Simulation summary

A V_Si⁰ center in orthorhombic MnSiO4 (space group #65) (calculated in a cell of 36 atoms) was studied in GGA-PBE, where its mean outward shift of the defect site's first shell of neighbours equals 0.177 Å and its largest shift of a host atom equals 0.234 Å.
Within GGA-PBEsol, trigonal Ir3Ni2PtCu3 (space group #157) (remark: doubtful: it includes the strain energy of another functional's geometry) is found to have an energy of mixing from IrNiCu and IrPtCu in the P3m1 structure of -17.98 meV/atom.
A neutral Co-on-Ni antisite in CoNi (space group R-3m) (32-atom cell, Ni-rich) was studied in MACE-MPA-0 (machine-learned potential), where its defect formation energy equals -0.1 eV.
A neutral N vacancy (site 2 of 4) in α-Si3N4 (space group P31c) (28-atom cell) was studied in GGA-PBE, where its mean outward shift of the defect site's first shell of neighbours equals -0.067 Å and its largest shift of a host atom equals 0.073 Å.
Within GGA-PBEsol, a Sb_Si center (site 2 of 5) in monoclinic GeSi5 (space group #12) (1/30 substitution) is found to have a lattice constant a of 14.37 Å, a lattice constant b of 3.882 Å, a lattice constant c of 9.247 Å, a mean distance from the doped site to its 4 nearest neighbours of 2.582 Å and a change in volume per atom of 1.433 %.
Within GGA-PBE, tetragonal Cu2AgTaSe4 (space group #111) (remark: doubtful: it includes the strain energy of another functional's geometry) is found to have an energy of formation of -0.5 eV/atom.
Within GGA-PBE, a neutral O vacancy in CsOs2O6 (space group I41/amd) (36-atom cell, from the pure elements) (remark: doubtful: it includes the strain energy of another functional's geometry) is found to have a defect formation energy of 2.8 eV.
The (110) facet of tetragonal silicon(IV) sulfide (14.0 Å thick film) was studied in PBEsol+D3(BJ), where its ionization energy equals 6.8 eV.
A nanosheet of HfSnS2Se2 was studied in GGA-PBEsol, where its lattice constant a equals 3.667 Å, its lattice constant b equals 6.509 Å, its mean distance to the nearest neighbour equals 2.597 Å, its height between the outermost atoms equals 3.224 Å, its mean distance from Hf to its 6 nearest neighbours equals 2.595 Å and its mean distance from Sn to its 6 nearest neighbours equals 2.658 Å.
Within GGA-PBEsol, a nanosheet of GaSe (gallium monoselenide) is found to have a lattice constant a of 3.752 Å and a height between the outermost atoms of 4.810 Å.
A Sn_i⁰ center in orthorhombic Si2GeSn (space group #25) (pure-element reservoirs, 32-atom supercell) was studied in PET-MAD-S 1.6 (machine-learned potential), where its defect formation energy equals 3.7 eV.
Within GGA-PBEsol, a neutral H interstitial in HfSiC2 (space group P63mc) (under +0.8% of biaxial strain in the (0001) plane (on the ordered crystal's own axes), 32-atom cell) (remark: doubtful) is found to have a net spin moment of the cell of 0.372 μB and a largest spin moment on one atom of 0.010 μB.
Within GGA-PBEsol, the (101) facet of tetragonal Ni2B (dinickel boride) (space group #140) (8.0 Å thick film) is found to have a surface energy of 2.7 J/m2.
A (110) slab of MnCoAl2 (approximately 8 Å thick) was studied in GGA-PBEsol, where its net moment equals 0.7 μB/atom.
Within SCAN, a Sn_Mg⁰ center in antifluorite dimagnesium stannide (calculated in a cell of 24 atoms) is found to have a density of states within about 0.4 eV of the Fermi level of 0.134 states/eV per atom.
Within r²SCAN, Ni4As3Bi (space group Imm2) (remark: doubtful: it includes the strain energy of another functional's geometry) is found to have an energy of formation of -0.2 eV/atom.
The (11-20) facet of trigonal Si5C (space group #156) (3.6 Å thick film) was studied in GGA-PBEsol, where its ionization energy equals 4.9 eV.
A Sb_Sn center in monoclinic SnSi5 (space group #10) (1/4 substitution) was studied in RPBE, where its calculated widest gap near the Fermi level equals 0.282 eV and its calculated gap between filled and empty levels equals 0.000 eV.
Within revPBE+D3(BJ), an In_i⁰ center in trigonal In3GaSe2S2 (space group #156) (pure-element reservoirs, 32-atom supercell) (remark: doubtful: it includes the strain energy of another functional's geometry) is found to have a defect formation energy of 1.5 eV.
Within MACE-MPA-0+D3(BJ) (machine-learned potential), a V_Se⁰ center in 2H-molybdenum(IV) selenide (24-atom supercell, Mo-rich conditions) is found to have a defect formation energy of 1.9 eV.
Within revPBE, the (0001) surface of dhcp La (space group P63/mmc) (6.1 Å film) is found to have a work function of 3.1 eV. As measured, La (P63/mmc) has a work function of 3.3 eV (thermal work function).
The (11-20) surface of In2S3 (space group R-3) (6.5 Å film) was studied in DFT-LDA, where its electron affinity equals 4.8 eV.
Within optB88-vdW, the (010) surface of TiPtSi (space group Pnma) (3.8 Å film) is found to have a work function of 4.4 eV.
orthorhombic SnO (tin(II) oxide) (space group #31) was studied in r²SCAN (remark: doubtful: it includes the strain energy of another functional's geometry), where its energy of formation equals -1.3 eV/atom. Experiment gives SnO (tetragonal, P4/nmm) a formation enthalpy of -286 kJ/mol.